Calculated properties

crystal; symmetry; method; intraband plasma frequency [eV]; rms band velocity at the Fermi level [×10⁵ m/s]; electrical resistivity times electron MFP [×10⁻¹⁶ Ω m²]; smallest intraband plasma frequency [eV]; maximum plasma frequency [eV]; resistivity × MFP along the best axis [×10⁻¹⁶ Ω m²]
Zr5Co2Rh; I4/mcm; r2SCAN; 2.36; 2.03; 19.4; 2.35; 2.38; 18.8